Calculated properties

crystal, symmetry, system, method, result
Ga4P3Bi, No. 160, -, PBEsol, lowest zone-center optical phonon frequency (negative if imaginary) 30.07 cm-1
Cd4Hg3S6Se, No. 160, at p = 4 GPa, PBEsol, mean atomic volume 24.0 Å3/atom